Computed values

We ran r²SCAN+rVV10 on AlMe2Cl adsorbed on bare Cu(100) (coverage 0.99 per nm², intact) and found that its shortest interfacial Al-Cu bond, adsorbate Al to substrate Cu is 2.57 Å, its shortest interfacial C-Cu bond, adsorbate C to substrate Cu is 2.37 Å, its shortest interfacial Cl-Cu bond, adsorbate Cl to substrate Cu is 2.36 Å, its largest change in Al-Cl bond length on adsorption is 0.175 Å and its largest change in Al-C bond length on adsorption is 0.082 Å. We ran rev-vdW-DF2 on AlH(CH3)2/θ-CuAl2(001) (Al termination, Cu precoverage 21.9 nm⁻²) (lateral cell area: 1.46 nm²) (remark: the surface itself rearranges; the layer rearranges into a lower form than its reference; it may split as it lands; the layer has a lower arrangement that the search missed; the layer is metastable) and found that its nearest-neighbour Al_ads–Cu_surf distance is 2.51 Å, its nearest-neighbour C_ads–Cu_surf distance is 2.21 Å, its nearest-neighbour H_ads–Cu_surf distance is 1.63 Å, its max. Al-C bond length (adsorbate) is 2.06 Å and its Al–H bond length in the adsorbate is 1.75 Å.